We ran HSE06-D3(BJ)//r2SCAN+rVV10 on the etch step (*O)SiF3 + HF(g) → *OH + SiF4(g) (HF breaking the last Si-O back bond; once the site has reacted with 1 HF) on (0001) face of alpha-quartz SiO2 bearing 9.7 fluorine atoms per square nanometer (cell area 1.44 nm²) (remark: one edge is a state of the slab's back) and found that its calculated gap between the highest occupied and lowest unoccupied levels of the thin slab before reaction, including surface states is 7.74 eV, its pre-reaction highest occupied energy level of the slab with respect to vacuum is -10.19 eV, its pre-reaction lowest unoccupied energy level of the slab with respect to vacuum is -2.46 eV, its calculated band gap of the thin slab at the transition state, including surface states is 7.70 eV, its calculated thin-slab E_gap incl. surface states after reaction and desorption of any volatile product is 7.43 eV and its E_HOMO of the reacted slab (E_vac = 0, any gas product removed) is -9.87 eV.
When the reaction NH2* + aniline → NHPh* + NH3 (surface group's replacement) on Si(100)-2×1 surface with one NH2 and one H per dimer and all NH2 groups aligned on one side of the row (cell area 1.18 nm²) is calculated with HSE06-D3(BJ)//r2SCAN+rVV10 (remark: its k-points omit Γ, so the gap may be too wide), the calculated gap between the highest occupied and lowest unoccupied levels of the unreacted thin slab (surface states included) is 1.96 eV, the vacuum-aligned highest occupied eigenvalue of the initial slab is -4.82 eV, the lowest unoccupied energy level of the starting slab with respect to vacuum is -2.85 eV, the calculated thin-slab band gap including surface states at the transition state is 1.83 eV, the calculated energy gap of the reacted thin slab including surface states once any gaseous product has left is 1.99 eV and the post-reaction HOMO level of the slab relative to E_vac (any gaseous by-product removed) is -4.89 eV.